When Au (111)/CaWO4 (001) is calculated with r2SCAN+rVV10 (remark: this method failed a lab check: a work of adhesion's change between two substrates), the W_sep is 0.480 J/m^2, the min(W_sep, 2γ_metal) is 0.479 J/m^2 and the Young's contact angle is 127 °.

When the SiO2 (01-11) [P3221]/CsPbF3 (110) [Pm-3m] interface is calculated with r2SCAN+rVV10, the W_sep is 1.03 J/m^2, the minimum atom–atom distance between film and substrate is 1.61 angstrom and the dipole potential step across the interface is 0.538 eV.

We ran r2SCAN+rVV10 on the YGa2 (0001) [P6/mmm]/BN (0001) [P63/mmc] interface (remark: this method failed a lab check: work of separation) and found that its W_sep is 0.602 J/m^2.

When P63/mmc GaS(0001) on Fm-3m MgS(100) is calculated with r2SCAN+rVV10, the W_sep is 0.244 J/m^2, the minimum atom–atom distance between film and substrate is 3.51 angstrom and the dipole potential step across the interface is -0.0669 eV.

We ran r2SCAN+rVV10 on the Zn (0001) [P63/mmc]/Hf5Al3N (0001) [P63/mcm] interface and found that its W_sep is 2.71 J/m^2, its minimum atom–atom distance between film and substrate is 2.00 angstrom and its Φ(Zn) − Φ(Hf5Al3N) is 1.13 eV.

When Cmcm NbB(111) on P63/mmc MnAs(10-10) is calculated with r2SCAN+rVV10, the W_sep is 2.54 J/m^2, the minimum atom–atom distance between film and substrate is 2.08 angstrom and the Φ(NbB) − Φ(MnAs) is -0.606 eV.

When R-3m Ca2AsI(0001) on I4/mmm Ba2ZrS4(101) is calculated with r2SCAN+rVV10, the W_sep is 0.566 J/m^2, the minimum atom–atom distance between film and substrate is 2.81 angstrom and the dipole potential step across the interface is 0.795 eV.

When the Ti9Se2 (010) [Pbam]/RbLaSe2 (10-11) [R-3m] interface is calculated with r2SCAN+rVV10 (remark: this method failed a lab check: work of separation), the W_sep is 0.972 J/m^2.

We ran r2SCAN+rVV10 on the CaS (100) [Fm-3m]/TlInS2 (10-12) [P63/mmc] interface, lattice match 2 and found that its W_sep is 0.478 J/m^2, its minimum atom–atom distance between film and substrate is 2.87 angstrom and its dipole potential step across the interface is -0.582 eV.

We ran r2SCAN+rVV10 on the MoO2 (10-1) [P21/c]/Ag2SO4 (001) [Fddd] interface (remark: this method failed a lab check: work of separation) and found that its W_sep is 1.24 J/m^2.

We ran r2SCAN+rVV10 on the SrO (100) [Fm-3m]/Li3P (0001) [P63/mmc] interface and found that its W_sep is 1.09 J/m^2, its minimum atom–atom distance between film and substrate is 1.83 angstrom and its dipole potential step across the interface is -0.915 eV.

When the NiAl (110) [Pm-3m]/ZrMo2O8 (001) [C2/c] interface is calculated with r2SCAN+rVV10 (remark: this method failed a lab check: work of separation), the W_sep is 1.10 J/m^2.

We ran r2SCAN+rVV10 on the Mg (10-10) [P63/mmc]/TaAs2 (10-1) [C2/m] interface, lattice match 4 and found that its W_sep is 1.45 J/m^2, its minimum atom–atom distance between film and substrate is 2.47 angstrom and its Φ(Mg) − Φ(TaAs2) is -1.40 eV.

When C2/c Ba2ZnO3(001) on P63/mmc CuScO2(11-20) is calculated with r2SCAN+rVV10, the W_sep is 1.37 J/m^2, the minimum atom–atom distance between film and substrate is 1.99 angstrom and the dipole potential step across the interface is -0.898 eV.

When the PbTi3O7 (001) [P21/m]/GaP (111)B [F-43m] interface, lattice match 2 is calculated with r2SCAN+rVV10, the W_sep is 1.19 J/m^2, the minimum atom–atom distance between film and substrate is 1.89 angstrom and the dipole potential step across the interface is -0.0619 eV.

We ran r2SCAN+rVV10 on the Ir4Si5 (001) [P21/m]/Cu (100) [Fm-3m] interface, lattice match 4 and found that its W_sep is 3.13 J/m^2, its minimum atom–atom distance between film and substrate is 2.21 angstrom and its Φ(Ir4Si5) − Φ(Cu) is -0.0781 eV.